tetragonal Ca$_{8}$BiSb$_{5}$ (space group #82), neutral Ca self-interstitial, 28-atom host supercell
functional: MS-PBEl
density of states N(E) averaged over approximately E$_{F}$ ± 0.4 eV: 0.427 states/eV per atom

B2CuRh5Sc2 (space group P4/mbm)
functional: PBEsol
density of states N(E) averaged over approximately E$_{F}$ ± 0.4 eV: 0.490 states/eV per atom

CeFe2P2 (space group I4/mmm)
functional: r2SCAN+SOC
density of states N(E) averaged over approximately E$_{F}$ ± 0.4 eV: 1.055 states/eV per atom

cubic Zr$_{3}$Zn$_{3}$N (space group #227), Al substitutional on Zn (12-fold site), 1 of 12 replaced
functional: rVV10
density of states N(E) averaged over approximately E$_{F}$ ± 0.4 eV: 0.654 states/eV per atom

HfTiNi2Cu2Ga2 (space group P-4m2)
functional: r2SCAN
density of states N(E) averaged over approximately E$_{F}$ ± 0.4 eV: 0.420 states/eV per atom

trigonal Hf$_{3}$Au$_{2}$CuAl$_{3}$ (space group #157), neutral Au-on-Al antisite defect, 27-atom host supercell
functional: r2SCAN+SOC
density of states N(E) averaged over approximately E$_{F}$ ± 0.4 eV: 0.344 states/eV per atom

rhombohedral Y$_{8}$GeTe$_{3}$Se$_{3}$ (space group #166)
functional: LDA
density of states N(E) averaged over approximately E$_{F}$ ± 0.4 eV: 0.471 states/eV per atom

cubic Mg$_{2}$Pt$_{6}$B (space group #225), neutral Mg vacancy defect, 36-atom host supercell
functional: r2SCAN
density of states N(E) averaged over approximately E$_{F}$ ± 0.4 eV: 0.550 states/eV per atom

cubic GdAuCu$_{4}$ (space group #216), neutral C at an interstitial site, 24-atom host supercell
functional: HLE17
density of states N(E) averaged over approximately E$_{F}$ ± 0.4 eV: 1.073 states/eV per atom
spin polarization around the Fermi energy: -66.61 %
net spin magnetisation per cell: 28.41 μ_B
maximum local spin moment: 6.591 μ_B

tetragonal MnIr$_{4}$Ga$_{3}$ (space group #139), Co substitutional on Mn, 1 of 4 replaced
functional: LDA
density of states N(E) averaged over approximately E$_{F}$ ± 0.4 eV: 0.454 states/eV per atom
spin polarization around the Fermi energy: 5.93 %
net spin magnetisation per cell: 15.89 μ_B
maximum local spin moment: 3.613 μ_B

rhombohedral Zr$_{2}$V$_{3}$Al (space group #166)
functional: r2SCAN
density of states N(E) averaged over approximately E$_{F}$ ± 0.4 eV: 1.483 states/eV per atom

tetragonal RhPd$_{4}$Cu$_{5}$ (space group #123), neutral Cu-on-Pd antisite defect (site 1 of 2), 40-atom host supercell
functional: PBEsol
density of states N(E) averaged over approximately E$_{F}$ ± 0.4 eV: 1.037 states/eV per atom
spin polarization around the Fermi energy: -9.55 %
net spin magnetisation per cell: 4.107 μ_B
maximum local spin moment: 0.665 μ_B

orthorhombic Ga$_{4}$Al$_{2}$P$_{4}$SbAs (space group #65)
functional: r2SCAN-L
density of states N(E) averaged over approximately E$_{F}$ ± 0.4 eV: 0.446 states/eV per atom

CoCuIn (space group Cmcm), Zn substituting for In, 1 in 8
functional: PBEsol
density of states N(E) averaged over approximately E$_{F}$ ± 0.4 eV: 0.788 states/eV per atom
net spin magnetisation per cell: 0.026 μ_B
maximum local spin moment: 1.319 μ_B

La4GeAs2 (space group I-42d), Cu substituting for Ge, 1 in 4
functional: r2SCAN+rVV10
density of states N(E) averaged over approximately E$_{F}$ ± 0.4 eV: 0.802 states/eV per atom

monoclinic Pt$_{2}$NiCuAl$_{6}$ (space group #8), Zn substitutional on Pt (next to 8 Al, 2 Cu and 1 Pt), 1 of 6 replaced
functional: HISS
density of states N(E) averaged over approximately E$_{F}$ ± 0.4 eV: 0.155 states/eV per atom

tetragonal CoPtAl$_{2}$ (space group #123)
functional: LDA
density of states N(E) averaged over approximately E$_{F}$ ± 0.4 eV: 0.391 states/eV per atom

Y3Fe2Co6Ni (space group C2/m), neutral Y-on-Co antisite, 36-atom cell
functional: PBEsol
remark: doubtful: it relaxed to a cell whose proportions differ from the given one's by over 8%
density of states N(E) averaged over approximately E$_{F}$ ± 0.4 eV: 1.246 states/eV per atom
spin polarization around the Fermi energy: -25.51 %
net spin magnetisation per cell: 20.23 μ_B
maximum local spin moment: 2.031 μ_B

HfPtPd2 (space group P4/mmm)
functional: HSE06
density of states N(E) averaged over approximately E$_{F}$ ± 0.4 eV: 0.189 states/eV per atom

CrMn5Fe2 (space group I4/mmm), neutral Fe-on-Mn antisite (next to 2 Cr, 4 Fe and 6 Mn), 32-atom cell
functional: PBEsol
remark: doubtful
density of states N(E) averaged over approximately E$_{F}$ ± 0.4 eV: 1.178 states/eV per atom
spin polarization around the Fermi energy: -14.03 %
net spin magnetisation per cell: 24.92 μ_B
maximum local spin moment: 1.937 μ_B

orthorhombic ZrNb$_{2}$C$_{3}$ (space group #71), neutral Zr vacancy defect, 30-atom host supercell
functional: SCAN+rVV10
density of states N(E) averaged over approximately E$_{F}$ ± 0.4 eV: 0.265 states/eV per atom

monoclinic MnCoSn$_{4}$ (space group #12)
functional: PBEsol
density of states N(E) averaged over approximately E$_{F}$ ± 0.4 eV: 0.572 states/eV per atom
spin polarization around the Fermi energy: -5.50 %
maximum local spin moment: 3.377 μ_B

trigonal SrYPt$_{2}$P$_{2}$ (space group #164), S substitutional on P, 1 of 8 replaced
functional: HSE06
density of states N(E) averaged over approximately E$_{F}$ ± 0.4 eV: 0.174 states/eV per atom

rhombohedral Sc$_{3}$TiFe$_{8}$ (space group #160)
functional: r2SCAN+rVV10
remark: doubtful
density of states N(E) averaged over approximately E$_{F}$ ± 0.4 eV: 0.523 states/eV per atom
spin polarization around the Fermi energy: -22.26 %
maximum local spin moment: 2.517 μ_B